Computed values

GGA-PBE gives ZrGeSi2O8 in C2/m (ε_biax = +1.6% in the (001) plane) a hole mass (harmonic mean over directions) of 1.575 m_e.
PBE+D3 predicts that AuCuSn2 in Pmma has a density of states within about 0.2 eV of the Fermi level of 0.347 states/eV per atom.